Computed values

At the r2SCAN level, RbB3N2H12 (P21/c) shows a mean atoms-in-molecules (AIM) charge on Rb of 0.87 e, a mean atoms-in-molecules (AIM) charge on B of 1.98 e, a mean atoms-in-molecules (AIM) charge on N of -1.55 e and a mean atoms-in-molecules (AIM) charge on H of -0.31 e.
At the r2SCAN+rVV10 level, C7H2F5NO (No. 14) shows a mean atoms-in-molecules (AIM) charge on C of 0.70 e, a mean atoms-in-molecules (AIM) charge on H of 0.51 e, a mean atoms-in-molecules (AIM) charge on O of -1.25 e, a mean atoms-in-molecules (AIM) charge on N of -1.34 e and a mean atoms-in-molecules (AIM) charge on F of -0.67 e.
At the r2SCAN level, YIrH5 (Immm) shows a mean atoms-in-molecules (AIM) charge on Y of 2.06 e, a mean atoms-in-molecules (AIM) charge on Ir of -0.29 e and a mean atoms-in-molecules (AIM) charge on H of -0.35 e.
According to r2SCAN+rVV10, TaK2CsTe4 (No. 121) has a mean atoms-in-molecules (AIM) charge on Cs of 0.75 e, a mean atoms-in-molecules (AIM) charge on K of 0.81 e, a mean atoms-in-molecules (AIM) charge on Ta of 1.48 e and a mean atoms-in-molecules (AIM) charge on Te of -0.96 e.